DFT results

According to PBEsol, ordered Na₀.₅Li₀.₅BeP (P3̄m1, #164) has an electron effective mass of 0.40 m₀. At the LDA level, Sn3S2Se4 (P-3m1) shows a theoretical minimum direct energy gap of 0.955 eV. At the MACE-MPA-0 (machine-learned potential) level, Rb₂LiAgThO₄ (Cm, #8) shows a G_Hill of 11.70 GPa, a Young's modulus E in the Hill approximation of 31.44 GPa, a highest Gamma-point phonon wavenumber of the calculated cell of 562.2 cm-1, a Poisson's ratio (Voigt–Reuss–Hill average) of 0.343, a polycrystalline P-wave velocity of 2.914 km/s and a transverse acoustic velocity vT in polycrystalline form of 1.423 km/s. At the HSE06 level, MgMnCo₂ (P4/mmm, #123) (remark: doubtful: it relaxed to a cell whose proportions differ from the given one's by over 8%) shows a theoretical band gap of 0.00 eV.